Calculated properties

tetragonal Co2MnSi (P4/mmm, no. 123) by r2SCAN => shear modulus 127 GPa, Young's modulus 322 GPa